Computed values

Compound, Space group, Case, Theory, Remark, Result, observed
Sc3NiCu2, P4/mmm, on the lattice of Sc3NiZn2, DFT-LDA, -, density of states within about 0.2 eV of the Fermi level 0.794 states/eV per atom, -
SnGe3C2, P3m1, -0.8% biaxial strain in the (0001) plane, HSE06 hybrid DFT, -, volume 16.6 Å³ per atom, -
Cs5F4Br, C2/m, -, DFT (PBEsol), -, static dielectric constant 9.1, -
o-hafnium oxide, Pca21, -2% biaxial strain in the (100) plane, HSE06 hybrid DFT, -, calculated smallest direct gap 6.294 eV, unstrained HfO2 (phase not stated): smallest direct gap 5.9 eV
Li2H4O2BrI, Pmm2, -, DFT (PBEsol), -, elastic Debye temperature 274.4 K, -
Sc2Cd, Cmcm, on the lattice of Sc2Zn, HSE06 hybrid DFT, -, calculated band gap 0.00 eV, -
MgGeN2 (magnesium germanium nitride), I-42d, -, r2SCAN meta-GGA, -, hole mass (harmonic mean over directions) 0.591 m_e; shear modulus (Hill average) 87.73 GPa; Young's modulus (Hill average) 223.4 GPa; elastic constant C11 257.0 GPa; elastic constant C12 103.6 GPa; elastic constant C13 141.9 GPa, -
SrMgPd2Zn, I-4m2, -, AM05, -, density of states within about 0.2 eV of the Fermi level 0.355 states/eV per atom, -
CuScSiTe4, I-4, -, DFT (PBEsol), -, hole mass (harmonic mean over directions) 1.273 m_e; elastic constant C11 38.68 GPa; elastic constant C12 18.64 GPa; elastic constant C13 26.94 GPa; elastic constant C33 30.57 GPa, -
BaPbTe2, R3m, -, DFT (PBEsol), -, formation energy -1.00 eV per atom, -
A-type lanthanum oxide, -, "+1.5% uniaxial strain along [1-100], other dimensions held", DFT (PBEsol), -, static dielectric constant 28.9, unstrained La2O3 (P-3m1): static permittivity 30 (approximate value)
Na3VH6, R-3, on the lattice of Na3CrH6, HSE06 hybrid DFT, -, largest spin moment on one atom 1.382 μB, -
Ca5TeSe4, Immm, -, r2SCAN meta-GGA, -, density 3.902 g/cm³; mean distance to the nearest neighbour 2.970 Å; lattice constant a 4.253 Å; lattice constant b 6.044 Å; lattice constant c 21.32 Å; mean distance from the Ca site to its 6 nearest neighbours 3.016 Å, -
CsZnP, P63/mmc, -, PET-OMat-S+D3(BJ) (machine-learned potential), without LO-TO splitting, highest zone-center phonon frequency 308 cm⁻¹, -
CsCuAlF6, C2, -, SevenNet-0 (machine-learned potential), -, formation energy -2.71 eV per atom, -
TiNbMoGe, P4mm, -, r2SCAN meta-GGA, -, resistivity from phonons at 300 K (in the basal plane) 26.01 μΩ cm; resistivity from phonons at 300 K (along c) 37.52 μΩ cm; electron-phonon coupling constant λ 0.426; electrons' mean free path at 300 K 4.585 nm, -